Calculated properties

When PrNi5 (space group P6/mmm) is calculated with r2SCAN, quasi-harmonic to first order, the r2SCAN-calculated average linear thermal expansivity at T = 300 K is 11.1 ppm/K, the r²SCAN mean coefficient of linear thermal expansion (CLTE) between 300 and 1000 K is 11.8 ppm/K, the average Grüneisen parameter at 300 K (r2SCAN) is 1.72 and the α$_V$ B$_T$ (300 K, r²SCAN) is 4.93 MPa/K.
We ran r2SCAN, quasi-harmonic to first order on orthorhombic vanadium monoxide (space group Pmmn, orthorhombic) and found that its r2SCAN-calculated average linear thermal expansivity at T = 300 K is 8.1 ppm/K, its r²SCAN mean coefficient of linear thermal expansion (CLTE) between 300 and 1000 K is 9.8 ppm/K, its average Grüneisen parameter at 300 K (r2SCAN) is 1.31 and its α$_V$ B$_T$ (300 K, r²SCAN) is 4.38 MPa/K.
When cubic Tm$_2$NiPd$_3$In$_2$ (space group Pn$\bar{3}$m, cubic) is calculated with r2SCAN, quasi-harmonic to first order, the r2SCAN-calculated average linear thermal expansivity at T = 300 K is 15.6 ppm/K, the r²SCAN mean coefficient of linear thermal expansion (CLTE) between 300 and 1000 K is 15.9 ppm/K, the average Grüneisen parameter at 300 K (r2SCAN) is 2.46 and the α$_V$ B$_T$ (300 K, r²SCAN) is 5.57 MPa/K.
When rock-salt titanium monocarbide (space group Fm$\bar{3}$m, cubic) is calculated with r2SCAN, quasi-harmonic to first order, the r2SCAN-calculated average linear thermal expansivity at T = 300 K is 5.9 ppm/K, the r²SCAN mean coefficient of linear thermal expansion (CLTE) between 300 and 1000 K is 7.5 ppm/K, the average Grüneisen parameter at 300 K (r2SCAN) is 1.62 and the α$_V$ B$_T$ (300 K, r²SCAN) is 4.53 MPa/K. Experiment gives it a linear thermal expansion coefficient of 7.4 10⁻⁶/K (B1 (NaCl), MC_x).
When hexagonal titanium diboride is calculated with r2SCAN, quasi-harmonic to first order, the r2SCAN-calculated average linear thermal expansivity at T = 300 K is 5.0 ppm/K, the r²SCAN mean coefficient of linear thermal expansion (CLTE) between 300 and 1000 K is 7.1 ppm/K and the average Grüneisen parameter at 300 K (r2SCAN) is 1.32. Experiment gives it a linear thermal expansion coefficient of 8.1 10⁻⁶/K (298 to 1573 K).
We ran r2SCAN, quasi-harmonic to first order on gugiaite (Ca$_2$BeSi$_2$O$_7$) and found that its r2SCAN-calculated average linear thermal expansivity at T = 300 K is 7.9 ppm/K, its r²SCAN mean coefficient of linear thermal expansion (CLTE) between 300 and 1000 K is 9.6 ppm/K, its average Grüneisen parameter at 300 K (r2SCAN) is 1.14 and its α$_V$ B$_T$ (300 K, r²SCAN) is 2.69 MPa/K.
We ran r2SCAN, quasi-harmonic to first order on orthorhombic BaBiO$_2$I (space group Cmcm, orthorhombic) and found that its r2SCAN-calculated average linear thermal expansivity at T = 300 K is 17.6 ppm/K, its r²SCAN mean coefficient of linear thermal expansion (CLTE) between 300 and 1000 K is 18.2 ppm/K and its average Grüneisen parameter at 300 K (r2SCAN) is 1.18.
When CuAu-type copper indium sulfide is calculated with r2SCAN, quasi-harmonic to first order, the r2SCAN-calculated average linear thermal expansivity at T = 300 K is 9.3 ppm/K, the r²SCAN mean coefficient of linear thermal expansion (CLTE) between 300 and 1000 K is 10.1 ppm/K, the average Grüneisen parameter at 300 K (r2SCAN) is 1.13, the α$_V$ B$_T$ (300 K, r²SCAN) is 2.02 MPa/K, the coefficient of thermal expansion α$_a$ in the a direction at 300 K calculated with r2SCAN is 9.6 ppm/K and the linear thermal expansion coefficient along the b axis at 300 K (r2SCAN) is 9.6 ppm/K.